First-principles data

monoclinic ordered In₀.₈Al₀.₂P₀.₈As₀.₂ (space group Cm) was studied in SevenNet-0 (machine-learned potential), where its lowest Γ-point phonon frequency excluding acoustic modes (imaginary reported as negative) equals 53.95 cm-1.